When a (110)-cut slab of FeMn4Ni4Pt (thickness ≈ 9 Å, indices referred to the ordered cell, Pd substituted for the outermost Mn) is calculated with PBEsol, the density of states within about 0.2 eV of the Fermi level is 0.828 states/eV per atom and the largest spin moment on one atom is 3.704 μB.
When the (100) face of Cu4Pt3 (I4/mmm, no. 139) (thickness t = 6.8 Å) is calculated with r2SCAN, the density of states within about 0.2 eV of the Fermi level is 0.564 states/eV per atom.